Calculated properties

compound; space group; case; theory; electron band mass [m_0]; expt.
SnSiO3; R-3; -; GGA-PBEsol; 0.85; -
PtZrTiS6; -; free-standing 2D crystal, biaxially strained in plane by +3%; GLLB-SC; 1.13; -
Sr2SnZrO6; Pmm2; at 4 GPa; GGA-PBEsol; 0.33; -
Zn4S3Se; Pm; -; GGA-PBE; 0.16; -
Li2RhInO4; P-3m1; -; SCAN; 0.44; -
Pb3Ti2SnO9; Cm; +0.75% (001) biaxial strain; GGA-PBE; 0.93; -
high quartz (silicon(IV) oxide); -; -1% (0001) biaxial strain; GGA-PBE; 0.52; SiO2 (amorphous): electron mass = 0.5 m_e (film, tunnelling effective mass, thermally grown thin oxide, Fowler-Nordheim tunnelling)
Ga2AlN3; P63mc; applied [0001]–[11-20] shear of +3.38%; RPBE; 0.22; -